Within r2SCAN, Ba3HfO9TiZr (#156) (remark: without LO-TO splitting) is found to have a highest optical phonon frequency at Γ of 789 cm-1.
Ag2O6PV (#12) was studied in PBEsol (remark: without LO-TO splitting), where its highest optical phonon frequency at Γ equals 1033 cm-1.
Cl2PtS2 (#12) (+0.8% uniaxial strain along [010]) was studied in r2SCAN+D3(BJ) (remark: without LO-TO splitting), where its highest optical phonon frequency at Γ equals 458 cm-1.
Within HSE06, Ba2H7Tc (#8) (remark: without LO-TO splitting) is found to have a highest optical phonon frequency at Γ of 1951 cm-1.
YSeI (Pmmn) was studied in rVV10 (remark: without LO-TO splitting), where its highest optical phonon frequency at Γ equals 193 cm-1.
Cu5Ge (#155) was studied in HSE06 (remark: without LO-TO splitting), where its highest optical phonon frequency at Γ equals 227 cm-1.
NiV5 (#65) (at 6 GPa) was studied in PET-OMat-S (machine-learned potential) (remark: without LO-TO splitting), where its highest optical phonon frequency at Γ equals 306 cm-1.
Within HSE06+D3(BJ), GeSe6Sn2 (#148) (remark: without LO-TO splitting) is found to have a highest optical phonon frequency at Γ of 277 cm-1.
Within MACE-MPA-0 (machine-learned potential), CoPd7 (#225) (remark: without LO-TO splitting) is found to have a highest optical phonon frequency at Γ of 224 cm-1.
Within r2SCAN+rVV10, ScGeSe3 (Cmc21) (remark: without LO-TO splitting) is found to have a highest optical phonon frequency at Γ of 285 cm-1.
Within PBEsol, RbLaSe2 (R-3m) (remark: without LO-TO splitting) is found to have a highest optical phonon frequency at Γ of 164 cm-1.
Within vdW-DF-cx, Na2Se (P-3m1) (remark: without LO-TO splitting) is found to have a highest optical phonon frequency at Γ of 183 cm-1.
AlI4Li (#82) (-1.5% biaxial strain in the (100) plane, other dimensions held) was studied in r2SCAN (remark: without LO-TO splitting), where its highest optical phonon frequency at Γ equals 338 cm-1.
SrYZn (#139) was studied in PBEsol (remark: without LO-TO splitting), where its highest optical phonon frequency at Γ equals 158 cm-1.
Within PBEsol, Al4AsInSb4 (#160) (on the lattice of GaAl4AsSb4) (remark: without LO-TO splitting) is found to have a highest optical phonon frequency at Γ of 367 cm-1.
Within PET-MAD-S 1.6+D3(BJ) (machine-learned potential), As2GaIn3N2 (#8) (+1% biaxial strain in the (010) plane) (remark: without LO-TO splitting) is found to have a highest optical phonon frequency at Γ of 526 cm-1.